First-principles data

NbHS$_{2}$ in No. 160 / r²SCAN+rVV10 / minimum niobium–hydrogen bond distance d$_{min}$: 1.92 Å / minimum hydrogen–sulfur bond distance d$_{min}$: 2.52 Å / minimum niobium–sulfur bond distance d$_{min}$: 2.52 Å
Cu5SnAs in P4/mmm / r2SCAN meta-GGA / E$_{f}$: 0.06 eV per atom